Simulation summary

Compound  Space group  Method  Result
TbRhSb  Pnma  r2SCAN  Fermi-level DOS projected onto Tb 5d orbitals (per eV per Tb atom) 0.44; Fermi-level DOS projected onto Rh 4d orbitals (per eV per Rh atom) 0.54; Fermi-level DOS projected onto Sb 5s orbitals (per eV per Sb atom) 0.022; Fermi-level DOS projected onto Sb 5p orbitals (per eV per Sb atom) 0.32
CsRbPbSe2  C2/m  r2SCAN+rVV10  Cs 5p electron count per atom (filled states) 6.0; occupied Cs 5p band center relative to the valence band maximum -8.41 eV; Rb 4p electron count per atom (filled states) 6.0; occupied Rb 4p band center relative to the valence band maximum -10.96 eV; Pb 6s electron count per atom (filled states) 1.8; occupied Pb 6s band center relative to the valence band maximum -7.39 eV
Rh5BaAs2  Immm, #71  r2SCAN  bare conduction-electron plasma energy E_p 3.39 eV; minimum unscreened ħω_p over polarizations 3.06 eV; lowest plasmon excitation energy 22.75 eV; −Re(ε)/Im(ε) at a wavelength of 633 nm 0.16; absorptance averaged over the solar spectrum in the opaque limit 40 %; visible light transmittance of a 10 nm film 23 %
C17H19Co  P21, #4  r2SCAN+rVV10 shifted to the HSE06 gap  RI at 589 nm (vibration direction 15° from a) 1.83; refractive index for 589 nm light polarised parallel to the b-axis 1.89; RI at 589 nm (27° from the c axis) 1.97